PBEsol ΔSCF on r²SCAN+rVV10 geometries gives a surface Hf atom (bonded to 6 O, and to F of the adsorbate; 1.4 Å below the adsorbate-free surface's top heavy atom) beside intact adsorbed hexafluoroacetylacetone (enol) on amorphous HfO₂ bearing 6.7 OH groups per square nanometer (surface coverage 0.84 nm⁻²) (remark: its lab check passed, but had no case like this; one small patch, and a learned potential made the glass; its calibration, in a metal, may not carry over; at best metastable, as a reacted form is lower; a bond of the surface opens; less sure for a transition metal in a compound) a core-level Hf 4f7/2 binding energy (from the vacuum level of the adsorbate-free surface, calibrated to one measured line) of 21.04 eV.